Calculations on $\mathrm{Zn_{Ag}}$ (site 6 of 7) in Sn$_{3}$Ag$_{7}$Pd$_{5}$Sb (#6) (1 in 14) with MACE-MPA-0 (machine-learned potential) yield a substitution energy E$_{sub}$ of -0.28 eV.
Calculations on Cd substituting for V in NiV2S4 (P-1) (1 in 10) with optB88-vdW (remark: doubtful: it includes the strain energy of another functional's geometry) yield a substitution energy E$_{sub}$ of 3.16 eV.
Calculations on $\mathrm{Li_{Co}}$ in CoTiSi (#189) (1 in 9) with r2SCAN yield a substitution energy E$_{sub}$ of 1.11 eV.
With HSE06, we obtain for $\mathrm{Hg_{Na}}$ (site 3 of 3) in InNa$_{3}$Cl$_{6}$ (#146) (1 in 9) a substitution energy E$_{sub}$ of 3.75 eV.
Calculations on $\mathrm{I_{Te}}$ in AuRbTe (#194) (1 in 8) with TPSS (remark: doubtful: it includes the strain energy of another functional's geometry) yield a substitution energy E$_{sub}$ of 0.49 eV.
With HSE06, we obtain for $\mathrm{Zn_{Ag}}$ in Ag$_{2}$K$_{3}$F$_{7}$ (#68) (1 in 4) (remark: doubtful: it includes the strain energy of another functional's geometry) a substitution energy E$_{sub}$ of -4.48 eV.
With PBEsol, we obtain for $\mathrm{Ge_{Bi}}$ in BiAg$_{4}$Sb (#216) (1 in 4) a substitution energy E$_{sub}$ of 0.44 eV.
With MS0, we obtain for $\mathrm{Ag_{Zn}}$ in ZnCu$_{2}$GeTe$_{4}$ (#82) (1 in 5) (remark: doubtful: it includes the strain energy of another functional's geometry) a substitution energy E$_{sub}$ of 0.65 eV.
With LDA, we obtain for $\mathrm{Cl_{Te}}$ (site 4 of 5) in Zn$_{2}$Hg$_{3}$Te$_{5}$ (#8) (1 in 15) (remark: doubtful: it includes the strain energy of another functional's geometry) a substitution energy E$_{sub}$ of 0.39 eV.
With r2SCAN, we obtain for Al substituting for Sb in rhombohedral Sb (R-3m) (1 in 32) a substitution energy E$_{sub}$ of 0.28 eV.
Calculations on $\mathrm{Sc_{Ta}}$ in GaTa$_{2}$C MAX phase (#194) (1 in 16) with PBEsol yield a substitution energy E$_{sub}$ of -0.65 eV.
Calculations on $\mathrm{Mo_{Hf}}$ in HfTe (#129) (1 in 16) with LDA (remark: doubtful: it includes the strain energy of another functional's geometry) yield a substitution energy E$_{sub}$ of 2.08 eV.
With HSE06, we obtain for $\mathrm{La_{Eu}}$ in Al$_{4}$IrEuSi$_{2}$ (#123) (1 in 4) a substitution energy E$_{sub}$ of -0.74 eV.
Calculations on $\mathrm{C_{N}}$ (next to 4 Hf and 2 W) in W$_{3}$HfN$_{2}$ (#99) (1 in 8) with PBEsol yield a substitution energy E$_{sub}$ of 1.89 eV.
Calculations on $\mathrm{Ta_{In}}$ (7-fold site) in In$_{7}$Pd$_{3}$ (#229) (1 in 28) with HSE06 yield a substitution energy E$_{sub}$ of 2.42 eV.
With PBEsol, we obtain for $\mathrm{Pb_{Ga}}$ (site 4 of 4) in Ga$_{4}$In$_{2}$P$_{5}$Sb (#8) (1 in 12) a substitution energy E$_{sub}$ of 1.79 eV.